Computed values

Nb₃W (Fm3̄m) by DFT (r2SCAN) → resistivity at 300 K 11 μΩ cm
ZnPSe (Pmn2₁) by DFT-PBEsol → resistivity at 300 K 41 μΩ cm
Ir3Li (P4/mmm) by DFT (r2SCAN) → resistivity at 300 K 11 μΩ cm
Sc₄CSeS₂ (P2/m) by DFT-PBEsol → resistivity at 300 K 29 μΩ cm
Pd₅CdSe (P4/mmm), cell parameters taken from Pd₅InSe by DFT (r2SCAN) → resistivity at 300 K 27 μΩ cm
Y₂Rh₃Ge (R3̄m) by DFT-PBEsol → resistivity at 300 K 26 μΩ cm
LaSr4 (R-3m) by DFT (r2SCAN) (remark: doubtful) → resistivity at 300 K 72 μΩ cm
AuPd₂Al₄ (Cmmm) by DFT (r2SCAN) → resistivity at 300 K 13 μΩ cm
HfTiWPd (P4mm) by DFT-PBEsol → resistivity at 300 K 18 μΩ cm
CaCuGaAl₂ (I4mm) by DFT-PBEsol → resistivity at 300 K 9 μΩ cm
ZrNi₂Si₂ (I4/mmm), [001] axis strained by +1.5%, remaining dimensions unchanged by DFT-PBEsol → resistivity at 300 K 13 μΩ cm
YPd₅Ge (P4/mmm) by DFT (r2SCAN) → resistivity at 300 K 6 μΩ cm
MgRhCu2 (P4/mmm) by DFT (r2SCAN) → resistivity at 300 K 8 μΩ cm
Mo₂NiSi₂ (P4/mbm) by DFT-PBEsol (remark: doubtful) → resistivity at 300 K 88 μΩ cm
YNiGe (P4/nmm) by DFT (r2SCAN) → resistivity at 300 K 99 μΩ cm
SrMgZn (P4/nmm) by DFT-PBEsol → resistivity at 300 K 17 μΩ cm
Sr₂Au (Fm3̄m) by DFT-PBEsol → resistivity at 300 K 55 μΩ cm
Au₂In₃ (P3̄m1) by DFT-PBEsol → resistivity at 300 K 16 μΩ cm
Zr₂InN (R3̄m), cell parameters taken from Ti₂InN by DFT (r2SCAN) → resistivity at 300 K 15 μΩ cm
SrAuSn₃ (I4mm) by DFT (r2SCAN) → resistivity at 300 K 33 μΩ cm
LuTiN₂ (R3̄m), cell parameters taken from YTiN₂ by DFT (r2SCAN) → resistivity at 300 K 28 μΩ cm
Sr₂PtCu₃ (R3̄m) by DFT-PBEsol → resistivity at 300 K 42 μΩ cm
V₃TaRu₂ (P4/mmm) by DFT-PBEsol → resistivity at 300 K 56 μΩ cm
RhPt₃ (I4/mmm) by DFT (r2SCAN) → resistivity at 300 K 13 μΩ cm